First-principles data

[r²SCAN+rVV10] m-HfO₂ (P21/c) with 1.56% Se on the anion sublattice, Hf₃₂O₆₃Se supercell, zero stress: mean BEC of Hf = 5.15 e, mean BEC of O = -2.59 e, mean BEC of Se = -1.68 e